Simulation summary

Task: estimate the r²SCAN result for CsAsF4 (cesium tetrafluoroarsenite) (P2_1).
Answer: E_f -2.57 eV per atom

Task: estimate the r²SCAN result for Cd2 O3 Sr1 (R3m).
Answer: computed Kane energy EP of the lowest direct interband transition 2.31 eV and computed absorption onset relative to the band gap 0.03 eV